Calculated properties

Q: What does PBEsol+DMFT at 600 K, paramagnetic give for MnZrO3 (Pnma, no. 62)?
A: The maximum DMFT instantaneous local moment √⟨m_z²⟩ is 4.86 μ_B, the maximum persistent local magnetic moment along one axis in the paramagnetic state (DMFT) is 4.85 μ_B and the paramagnetic DFT+DMFT gap is 4.2 eV.